CdHg5Te6 in P31m (+2.25% shear strain between [1-100] and [0001]) was studied in PBEsol, where its mean nearest-neighbour distance equals 2.817 Å, its shortest Hg–neighbor distance in the first coordination shell equals 2.817 Å and its maximum distance from Hg to its first-shell neighbors equals 2.828 Å.

Within r²SCAN, half-Heusler ZrCoSb in F-43m is found to have a harmonic average of the effective mass of holes over crystal directions of 1.193 m0.

Within r2SCAN+rVV10, 2H-WSe$_2$ (remark: doubtful: two programs disagree under rev-vdW-DF2) is found to have a density of 9.110 g/cm3. As measured, it has a density of 9 g/cm³ (hexagonal).

Within rev-vdW-DF2, monoclinic PdPtSe$_3$S in P2$_1$ (+3% uniaxial strain along [010], other dimensions held) is found to have a mean nearest-neighbour distance of 2.386 Å, a shortest Pd–neighbor distance in the first coordination shell of 2.441 Å and a maximum distance from Pd to its first-shell neighbors of 2.482 Å.

Within SevenNet-l3i5 (machine-learned potential), cubic thallium dysprosium copper chloride Tl$_2$DyCuCl$_6$ in Fm$\bar{3}$m is found to have a cell volume per atom of 27.4 Å^3/atom.

rhombohedral In$_2$Ni$_3$PBr in R3m was studied in PET-OMat-S (machine-learned potential), where its cell volume per atom equals 17.2 Å^3/atom.

Within PBE, a 2D sheet of BiSb$_3$Te$_6$ is found to have a calculated E$_g$^dir of 0.971 eV.

orthorhombic Y$_2$PF$_3$ in Cmmm (at 6 GPa) was studied in GW (G₀W₀@PBE), where its calculated energy gap equals 2.42 eV.

In2PAs in Pm (Pm order with 44% unlike pairs) was studied in HSEsol, where its calculated energy gap equals 0.80 eV.

chalcopyrite InCuSe$_2$ (-0.5% biaxial strain in the (001) plane) was studied in PBEsol, where its E$_{strain}$ equals 0.251 meV atom⁻¹ and its avg. in-plane stress (+ = tension) equals -0.307 GPa.

Within PBE+D3(BJ), monoclinic hafnium niobium sulfide Hf$_3$NbS$_8$ in P2/m (+3% uniaxial strain along [010]) (remark: doubtful) is found to have a DOS near E$_F$ (about ±0.4 eV) of 0.259 states/eV per atom.

rhombohedral ZnHgSSe in R3m was studied in HSE06, where its calculated energy gap equals 0.81 eV.